an orthorhombic magnesium germanium nitride(110) slab was studied in r²SCAN+rVV10 (remark: may be polar), where its E_surf equals 2.28 J/m^2.
AgAlTe2 (space group I-42d) was studied in HSE06 with spin-orbit coupling where it matters, over all directions, where its average electron effective mass equals 0.15 m_0.
a HfSe₂S(101) slab (space group P2₁/m, No. 11) was studied in r²SCAN+rVV10, where its E_surf equals 0.36 J/m^2.
AgZn₂F₅ (space group C2/m, No. 12) was studied in r2SCAN, where its elastic shear modulus equals 18 GPa and its Young's modulus E equals 49 GPa.
LiAsTeO₆ (space group P3̄1c, No. 163) was studied in r2SCAN, where its lattice thermal conductivity along the a axis at room temperature from the Boltzmann transport equation with r2SCAN equals 11.54 W/mK, its BTE-calculated b-direction phonon thermal conductivity κph at room temperature in r2SCAN equals 11.54 W/mK, its c-axis lattice thermal conductivity at room temperature from the Boltzmann transport equation with r2SCAN equals 1.89 W/mK, its Λ at κ_cum/κL = 0.5 (r2SCAN phonon BTE, 300 K) equals 41.3 nm, its isotopically pure average lattice thermal conductivity at room temperature (r2SCAN, BTE) equals 8.39 W/mK and its four-phonon scattering rate of heat-carrying phonons normalized to their total rate at room temperature (Boltzmann equation, r2SCAN functional) equals 17.2 %.
Within r²SCAN+DMFT at 600 K with a fixed double counting, paramagnetic, with an assumed rate for phonons, HoFe3Ge2 (space group P63/mmc) is found to have a DMFT-calculated specific electrical resistance at 600 K of 209 μΩ cm and a S(600 K) from paramagnetic DMFT of -25 uV/K.
MgHgZn₂S₄ (space group I4̄2m, No. 121) was studied in r2SCAN, where its lattice thermal conductivity along the a axis at room temperature from the Boltzmann transport equation with r2SCAN equals 3.92 W/mK, its BTE-calculated b-direction phonon thermal conductivity κph at room temperature in r2SCAN equals 3.92 W/mK, its c-axis lattice thermal conductivity at room temperature from the Boltzmann transport equation with r2SCAN equals 3.16 W/mK, its Λ at κ_cum/κL = 0.5 (r2SCAN phonon BTE, 300 K) equals 92.4 nm, its isotopically pure average lattice thermal conductivity at room temperature (r2SCAN, BTE) equals 3.75 W/mK and its four-phonon scattering rate of heat-carrying phonons normalized to their total rate at room temperature (Boltzmann equation, r2SCAN functional) equals 25.0 %.
InSbTe₃ (space group R3m, No. 160) was studied in rev-vdW-DF2, where its atomic volume equals 32.0 Å³ per atom.